Crystal & Space group & Method & Result \\
\hline
Nb4Co3Ir & Pm & r²SCAN & average distance between Co and its 11 nearest neighbours 2.688 Å; average distance between Ir and its 11 nearest neighbours 2.725 Å \\
Co2PtAl4 & C2/m & r²SCAN & average distance between Co and its 11 nearest neighbours 2.578 Å \\